Calculated properties

bare Ru(0001), one impact of a neutral 5 eV F atom, incident along the normal, aimed at a point 0.1 Å from the highest Ru atom, on a line that passes 0.10 Å from Ru at the top and 1.48 Å from Ru 2.0 Å below the top, slab at 0 K by r2SCAN molecular dynamics (remark: the total energy wasn't well conserved; one trajectory, not a mean) → greatest recoil energy of any of the slab's Ru atoms 3.82 eV